Computed values

Within DFT-r2SCAN, CuAlSeS (I2_12_12_1) is found to have a mean atomic volume of 20 Å³/atom.